Calculated properties

AlIn2N2Sb [P3m1] / DFT-PBEsol / E_f -0.31 eV atom⁻¹